With r2SCAN, we obtain for Sc<sub>2</sub>O<sub>2</sub>Se (space group P-3m1) a hole mass (harmonic mean over directions) of 0.498 m_e.

Calculations on Cu2Al2Se3S (space group Pm) with optPBE-vdW yield a hole mass (harmonic mean over directions) of 0.982 m_e and an energy of mixing from CuAlSe2 and CuAlS2 in the P42/m structure of 0.853 meV/atom.

With TASK, we obtain for Au<sub>2</sub>Al<sub>2</sub>S<sub>2</sub>TeSe (space group P1) a hole mass (harmonic mean over directions) of 0.592 m_e.

Calculations on As<sub>4</sub>S<sub>3</sub>O (space group P1) with r²SCAN+D3(BJ) yield a hole mass (harmonic mean over directions) of 0.773 m_e, a shear modulus (Hill average) of 14.40 GPa, a Young's modulus (Hill average) of 35.45 GPa, a highest zone-centre vibration of the computed cell of 532.8 cm⁻¹ and a Poisson's ratio (Hill average) of 0.231.

Calculations on antiperovskite Li<sub>3</sub>OBr (space group Pm-3m) with PBEsol yield a hole mass (harmonic mean over directions) of 1.028 m_e, a shear modulus (Hill average) of 39.31 GPa, a Young's modulus (Hill average) of 94.63 GPa, an elastic constant C11 of 92.83 GPa and an elastic constant C12 of 33.39 GPa.

Calculations on Al5AsSb4 (space group R3m) with LDA yield a hole mass (harmonic mean over directions) of 0.200 m_e.

With HISS, we obtain for Cs<sub>2</sub>PdF<sub>3</sub>Cl (space group Amm2) (remark: doubtful) a hole mass (harmonic mean over directions) of 4.817 m_e.

Calculations on MgCdZnS<sub>3</sub> (space group Cm) with r²SCAN+D3(BJ)-ATM yield a hole mass (harmonic mean over directions) of 0.537 m_e.

Calculations on GeBiO2I (space group I4mm) with rMGGAC yield a hole mass (harmonic mean over directions) of 1.001 m_e and a median energy of the optical transitions of 5.876 eV.

Calculations on YAlOSe2 (space group P4/nmm) with PBEsol yield a hole mass (harmonic mean over directions) of 0.414 m_e.

Calculations on MgZnPb2Br8 (space group C2/m) with HSE06+D3(BJ) yield a hole mass (harmonic mean over directions) of 0.757 m_e, a shear modulus (Hill average) of 10.63 GPa, a Young's modulus (Hill average) of 27.26 GPa, a highest zone-centre vibration of the computed cell of 231.2 cm⁻¹, an energy of mixing from MgPbBr4 and ZnPbBr4 in the P2/m structure of 0.682 meV/atom and a Poisson's ratio (Hill average) of 0.282.

With rVV10, we obtain for H2Pb2SOI2 (space group Cm) (remark: doubtful) a hole mass (harmonic mean over directions) of 1.134 m_e.